{"compound": "Nb2ZrN3", "space_group": "Immm, No. 71", "method": "DFT-PBEsol", "volume [Å³ per atom]": 10.9}
{"compound": "TlSr2AsI2", "space_group": "P-6m2, No. 187", "method": "DFT-PBE", "lowest optical phonon at the zone centre (negative if imaginary) [cm⁻¹]": 30.98}